{"formula": "lutetium(III) sulfide (Lu₂S₃)", "sg": "No. 62", "case": "+1% uniaxial strain along [001]", "xc": "PBEsol", "directional harmonic mean hole mass ⟨1/mh*⟩⁻¹ [m₀]": 0.517, "strain energy per atom [meV per atom]": 0.437, "uniaxial stress (+ tensile, − compressive) [GPa]": 0.830}
{"formula": "Zr6In2N", "sg": "P4/mmm", "xc": "r2SCAN", "N(E) within ~0.2 eV of EF [states/eV per atom]": 0.929}
{"formula": "Ge2SnSiO8", "sg": "Pmmm", "xc": "TPSS", "me* [m₀]": 0.25}
{"formula": "indium aluminum gallium phosphide In₆Al₃GaP₁₀", "sg": "No. 6", "xc": "HSE06", "me* [m₀]": 0.16}
{"formula": "HfZr2PtAu2Al3", "sg": "Amm2", "case": "-4.5% biaxial strain in the (001) plane, other dimensions held", "xc": "r2SCAN", "average distance from each atom to its closest neighbor [Å]": 2.592, "shortest Zr–X distance (X in the first shell) [Å]": 2.734, "longest Zr–neighbour distance in the first coordination sphere [Å]": 3.531}
{"formula": "La2Ag3Au", "sg": "Pmm2", "xc": "BEEF-vdW", "V/N [Å^3/atom]": 26}
{"formula": "BeHgZn2Se4", "sg": "R3m", "case": "+1% uniaxial strain along [0001]", "xc": "PBEsol", "V/N [Å^3/atom]": 23}
{"formula": "Mg₃TeSe₂", "sg": "No. 71", "case": "-1% biaxial strain in the (010) plane", "xc": "HSE06", "V/N [Å^3/atom]": 22}